Calculated properties

At the optB88-vdW level, a substitutional Fe impurity at the Mn site in MnS in R3̄m (substitution level 1/14) (remark: doubtful) shows a calculated maximum gap around the Fermi energy of 0.267 eV.

At the PBEsol level, the (100) facet of B31 RhGe (5.7 Å thick) shows a γ_surf of 2.24 J/m².